PBEsol run on ScInGa2O6 [P-3m1], (10-10) surface, 8.6 Å film finished: E_surf = 1.0 J m-2
PET-OMAD-S (machine-learned potential) run on trigonal CuILuN(11-20) surface [P3m1], 5.6 Å film finished: E_surf = 0.8 J m-2
PBE run on rhombohedral BNbSiZr(11-20) surface [R3m], 3.4 Å film finished: E_surf = 2.1 J m-2
LDA run on trigonal Al3AsIn3P3Sb2(10-10) surface [P31m], 12.6 Å film (remark: doubtful: it includes the strain energy of another functional's geometry) finished: E_surf = 0.4 J m-2